{"compound": "clean (100) surface of germanium with p(2×2) ordering of buckled dimers", "system": "surface Ge atom (bonded to H and 3 Ge; 0.7 Å below the adsorbate-free surface's top heavy atom) beside intact adsorbed SiHMe3, coverage 0.78 per nm²", "method": "PBEsol ΔSCF on r2SCAN+rVV10 geometries", "remark": "its lab check passed, but had no case like this; a 3p hole stands in for the 3d one", "core-level Ge 3d5/2 binding energy (from the vacuum level of the adsorbate-free surface, calibrated to one measured line) [eV]": 34.13, "core-level Ge 3d5/2 binding-energy shift (relative to the substrate's own line) [eV]": 0.31}